Simulation summary

Task: estimate the r²SCAN on HSE06 geometries result for N on P's site next to O on P's site in zinc-blende GaP in F-43m (charge 0, spin 1/2, about Cs symmetry, nucleus: P with 4 Ga at 2.35 to 2.38 Å, 5.51 Å from the atom with the most spin).
Answer: atomic spin population (Voronoi partitioning) 0.015 electrons

Task: estimate the r²SCAN on HSE06 geometries result for Si on Al's site next to Y on Al's site in α-Al2O3 in R-3c (charge 0, spin 1/2, about C3 symmetry, nucleus: O with 1 Si at 1.71 Å and 3 Al at 1.90 to 2.11 Å, 1.71 Å from the atom with the most spin, mean of 3 alike) (remark: this charge is never the stable one).
Answer: atomic spin population (Voronoi partitioning) 0.029 electrons

Task: estimate the DD-PBE0 on HSE06 geometries result for a hydrogen–fluorine defect pair (Hᵢ–F_O) in hafnon (HfSiO₄) (charge -1, spin 1/2, about C1 symmetry, nucleus: Hf with 7 O at 2.16 to 2.34 Å and 1 F at 2.26 Å, with the most spin) (remark: this charge is never the stable one).
Answer: atomic spin population (Voronoi partitioning) 0.609 electrons

Q: What does DFT-HSE06 give for a selenium–oxygen defect pair (Se_As–O_As) in zinc-blende GaAs (charge +1, spin 1/2, about Cs symmetry, nucleus: Ga with 2 As at 2.46 Å and 1 Se at 2.58 Å, with the most spin) (remark: this charge is never the stable one)?
A: The atomic spin population (Voronoi partitioning) is 0.417 electrons, the PAW-sphere s spin population of the atom is 0.155 electrons, the Np↑ − Np↓ in the atom's PAW sphere is 0.182 electrons and the d-orbital spin population in the atom's PAW sphere is -0.001 electrons.

Q: What does PBEsol on HSE06 geometries give for Os on Ge's site in rutile GeO2 in P42/mnm (charge 0, spin 1, about D2h symmetry, nucleus: Os with 6 O at 1.95 to 1.97 Å, part of the defect and with the most spin)?
A: The atomic spin population (Voronoi partitioning) is 1.298 electrons.

Task: estimate the DFT-HSE06 result for a substitutional niobium impurity at the silicon site in 4H-SiC (4H polytype, charge 0, spin 1/2, on the quasi-cubic site of Si, about C1 symmetry, nucleus: Si with 4 C at 1.86 to 1.90 Å, 3.22 Å from the atom with the most spin) (remark: not fully relaxed).
Answer: atomic spin population (Voronoi partitioning) 0.013 electrons, PAW-sphere s spin population of the atom 0.004 electrons, Np↑ − Np↓ in the atom's PAW sphere 0.004 electrons and d-orbital spin population in the atom's PAW sphere 0.001 electrons

Q: What does PBEsol on HSE06 geometries give for W on Al's site in wurtzite AlN in P63mc (charge -1, spin 2, about Cs symmetry, nucleus: Al with 4 N at 1.85 to 1.90 Å, 3.17 Å from the atom with the most spin, mean of 2 alike) (remark: sensitive to the k-mesh)?
A: The atomic spin population (Voronoi partitioning) is 0.030 electrons.

Task: estimate the DD-PBE0 on HSE06 geometries result for Ti on Hf's site next to interstitial H in HfO2 in Pca21 (charge +2, spin 1/2, about C1 symmetry, nucleus: Ti with 7 O at 1.89 to 2.43 Å and 1 H at 2.33 Å, part of the defect, 2.07 Å from the atom with the most spin) (remark: the electron may be partly the host's own).
Answer: atomic spin population (Voronoi partitioning) -0.042 electrons

Task: estimate the r²SCAN on HSE06 geometries result for F on O's site next to Sr on La's site in hexagonal La2O3 in P-3m1 (charge +1, spin 1/2, on the O site with 6 La at a mean 2.73 Å, about C1 symmetry, nucleus: F with 5 La at 2.79 to 2.83 Å, 1 Sr at 2.82 Å and 6 O at 3.05 to 3.18 Å, part of the defect, 3.98 Å from the atom with the most spin) (remark: a lower, rearranged state exists).
Answer: atomic spin population (Voronoi partitioning) 0.000 electrons

Task: estimate the DD-PBE0 on HSE06 geometries result for a substitutional cobalt impurity at the zirconium site in monoclinic ZrO₂ in No. 14 (charge +2, spin 5/2, about C1 symmetry, nucleus: Zr with 7 O at 2.02 to 2.28 Å, 3.93 Å from the atom with the most spin) (remark: a lower, rearranged state exists; the ground state is unsure).
Answer: atomic spin population (Voronoi partitioning) -0.021 electrons

Q: What does r²SCAN on HSE06 geometries give for Ga on Sn's site next to Ta on Sn's site in rutile SnO2 in P42/mnm (charge +1, spin 1/2, about Cs symmetry, nucleus: Sn with 6 O at 2.00 to 2.19 Å, 2.19 Å from the atom with the most spin)?
A: The atomic spin population (Voronoi partitioning) is -0.007 electrons.

Q: What does r²SCAN on HSE06 geometries give for an yttrium–lanthanum defect pair (Y_Hf–La_Zr) in HfZrO₄ in No. 7 (polar orthorhombic phase, Hf and Zr in alternate (001) planes, charge -1, spin 1/2, about C1 symmetry, nucleus: Hf with 7 O at 2.02 to 2.27 Å, 4.01 Å from the atom with the most spin) (remark: this charge is never the stable one)?
A: The atomic spin population (Voronoi partitioning) is 0.006 electrons.

Task: estimate the DFT-HSE06 result for a silver interstitial in β-Si₃N₄ (charge 0, spin 1/2, about C3h symmetry, nucleus: Si with 4 N at 1.73 to 1.74 Å, 6.05 Å from the atom with the most spin, mean of 6 alike).
Answer: atomic spin population (Voronoi partitioning) 0.001 electrons

Q: What does DFT-HSE06 give for a hydrogen interstitial in diamond-cubic Ge in No. 227 (at the measured lattice, charge 0, spin 1/2, about D3d symmetry, nucleus: Ge with 4 Ge at 2.45 Å, 4.02 Å from the atom with the most spin, mean of 12 alike) (remark: this charge is never the stable one; probably depends on the cell's size)?
A: The atomic spin population (Voronoi partitioning) is 0.002 electrons and the PAW-sphere s spin population of the atom is 0.001 electrons.

Q: What does PBEsol on HSE06 geometries give for Sc on Si's site in Si2N2O in Cmc21 (charge +1, spin 1, about C1 symmetry, nucleus: Si with 1 O at 1.61 Å and 3 N at 1.71 to 1.75 Å, 1.75 Å from the atom with the most spin)?
A: The atomic spin population (Voronoi partitioning) is -0.002 electrons.

Q: What does DFT-HSE06 give for a magnesium interstitial in diamond cubic Si in No. 227 (charge +1, spin 1/2, about Td symmetry, nucleus: Si with 4 Si at 2.35 to 2.36 Å, 9.74 Å from the atom with the most spin, mean of 12 alike) (remark: probably depends on the cell's size; sensitive to the k-mesh)?
A: The atomic spin population (Voronoi partitioning) is 0.005 electrons and the Np↑ − Np↓ in the atom's PAW sphere is 0.001 electrons.